Task: estimate the HSE06 result for interstitial Fe in monoclinic HfO<sub>2</sub> (charge -1, spin 1/2, about C1 symmetry, nucleus: Hf with 7 O at 2.05 to 2.30 Å and 1 Fe at 2.62 Å, 2.62 Å from the atom with the most spin) (remark: hardly checked against measurements for such a metal; the orbital term is left out, and may be large; the isotropic part lacks core polarization).
Answer: hafnium-177 hyperfine interaction tensor eigenvalue closest to zero -17.9 MHz, intermediate-magnitude principal value of the ¹⁷⁷Hf hyperfine tensor -20.5 MHz and largest-magnitude principal value of the ¹⁷⁷Hf hyperfine tensor -29.2 MHz